DFT results

Compound & Space group & Case & Functional & Remark & Result \\
\hline
Ta2TiAl9 & #69 & - & hybrid DFT (HSE06) & doubtful: it includes the strain energy of another functional's geometry & formation enthalpy -0.42 eV per atom \\
Ba2Ca2P2O & #139 & lattice fixed to that of Ba2Ca2As2O & DFT (r2SCAN) & - & ⟨dNN⟩ 2.727 Å; mean bond length between the P site and its 9 nearest neighbours 3.314 Å \\
LiMg2NS & #123 & - & DFT (PBEsol) & - & vt (polycrystal) 5.228 km/s; Debye temperature from elastic constants 723.6 K \\
YWF6 & #225 & - & DFT (PBEsol) & - & cell volume per atom 18.4 Å³ per atom \\